First-principles data

According to r2SCAN, intermetallic ZrTi₄ (I4/m) has a density of states within about 0.2 eV of the Fermi level of 1.347 states/eV per atom.

At the LAK level, intermetallic HfAl₂Ga (F222) shows a theoretical band gap of 0.0 eV.

According to r2SCAN, the (100) facet of ZrNi₂Si₂ (zirconium nickel silicide) (I4/mmm) (11.2 Å thin film) has a surface energy of 2.4 J/m2.

At the r2SCAN+D3(BJ) level, RbZn2BO3Cl2 (R32) shows a static dielectric constant of 5.

According to r2SCAN, Sb₅ScSe₃Te₆ (Cm) has a mean electron effective mass of 0.24 m_e.

According to SG4, a (010)-oriented cadmium metastannate surface (P2₁/m) (8.1 Å thin film) has an ionization energy of 5.6 eV.

According to HSE06, Ca₃SeTe₂ (P-3m1) has a lattice constant a of 4.403 Å, a lattice constant c of 10.82 Å, a density of 4.154 g/cm³, a mean distance to the nearest neighbour of 3.096 Å and a mean distance from Ca to its 6 nearest neighbours of 3.118 Å.

According to PBEsol, Tl substituting for In (next to 10 In and 2 Y) in YIn7 (Fm-3m) (1 in 28) has a substitution energy of 0.2 eV.

According to SevenNet-0 (machine-learned potential), intermetallic FePt₅ (P-62m) (remark: without LO-TO splitting) has a highest zone-center phonon frequency of 144 cm-1.

According to r2SCAN, Sr substituting for W in WAl12 (Im-3) (1 in 4) has a density of states within about 0.4 eV of the Fermi level of 0.351 states/eV per atom.

At the r2SCAN+SOC level, a silver dopant on a niobium site (site 3 of 3) in BaNb₇O₉ (barium niobium oxide) (P4/mmm) (x_Ag = 14.3%) shows a density of states within about 0.4 eV of the Fermi level of 0.263 states/eV per atom.

According to r2SCAN, W substituting for Rh in Ti2Rh (I4/mmm) (1 in 9) has a substitution energy of 2.4 eV.

According to r2SCAN, an aluminum dopant on a tin site (4-fold site) in intermetallic SrMg₂Sn₂ (Cmme) (1/12 substitution) (remark: doubtful: it includes the strain energy of another functional's geometry) has a substitution energy of 0.5 eV.

According to r2SCAN, PbSn₅Se₆ (lead tin selenide) (C2/m) has a formation energy of -0.5 eV/atom.

According to r2SCAN, a (110)-oriented intermetallic PdAl₂ surface (Fm-3m) (18.7 Å thin film) has a work function of 4.5 eV.

At the PET-OMat-S (machine-learned potential) level, InGaAl₃P₅ (indium gallium aluminum phosphide) (R3m) shows a lowest optical phonon at the zone centre (negative if imaginary) of 51.02 cm⁻¹.

According to PBEsol, AsBa₂Na₃Sb₂Sr (Amm2) has a mean electron effective mass of 0.20 m_e.

At the r2SCAN level, the (11-20) facet of cesium hexafluoroplatinate(IV) (P-3m1) (9.3 Å thin film) shows a theoretical band gap of 2.4 eV.

As measured, Ge (Fd-3m) has a bulk modulus of 75.2 GPa (single crystal, 298 K, from single-crystal stiffnesses). According to HSE06, Ge (R-3m) (remark: doubtful) has a bulk modulus of 82 GPa.

According to PBEsol, the (11-20) facet of Co₂Ni₂InSb (cobalt nickel indium antimonide) (P-6m2) (4.2 Å thin film) (remark: not the ground state) has a surface energy of 1.2 J/m2.

According to r2SCAN, Mg2Cd2TeS3 (Cm) has a mean distance from Te to its 4 nearest neighbours of 2.746 Å and a mean distance from S to its 4 nearest neighbours of 2.529 Å.

At the r2SCAN level, Al₈MoNiTaTi (P3m1) shows a formation energy of -0.3 eV/atom.

According to r2SCAN, neutral interstitial tantalum in AsC₂SnTa₄ (P-6m2) (32-atom supercell, referenced to the pure elements) has a formation energy of 5.2 eV.

At the HSE06 level, MgO₄SiZn (Pmc2₁) shows a theoretical widest gap near the Fermi level of 5.478 eV and a theoretical gap between filled and empty levels of 5.478 eV.

At the r2SCAN level, Zr3Pd3PtAs4 (Cm) shows a volume of 20 Å³/atom.

According to PBEsol+D3, Cd₂CsLi₂RbTe₄ (C222) has a transverse speed of sound in a polycrystal of 1.606 km/s and an elastic Debye temperature of 168.8 K.

According to PBEsol, the (001) facet of LiRuO₃ (lithium ruthenium oxide) (P2₁/m) (7.1 Å thin film) has a surface energy of 0.9 J/m2.

According to r2SCAN+SOC, the (010) facet of La₅YSb₆ (lanthanum yttrium antimonide) (C2/m) (20.4 Å thin film) (remark: doubtful: it includes the strain energy of another functional's geometry) has a surface energy of 1.0 J/m2.

At the LDA level, a (11-20)-oriented AsBr₆KLi₂ surface (R-3) (13.4 Å thin film) (remark: doubtful: it includes the strain energy of another functional's geometry) shows a surface energy of 0.2 J/m2.

According to HSE06, a (110)-oriented intermetallic Sc₃Ni₂Ga surface (P4/mmm) (4.5 Å thin film) has a work function of 3.2 eV.

At the SevenNet-0 (machine-learned potential) level, Mn5CuGe2 (Amm2) (remark: doubtful: it relaxed to a cell whose proportions differ from the given one's by over 8%) shows a transverse speed of sound in a polycrystal of 1.940 km/s and an elastic Debye temperature of 280.2 K.

At the SevenNet-l3i5 (machine-learned potential) level, intermetallic TaRhNiCu (I-4m2) (remark: without LO-TO splitting) shows a highest zone-center phonon frequency of 203 cm-1.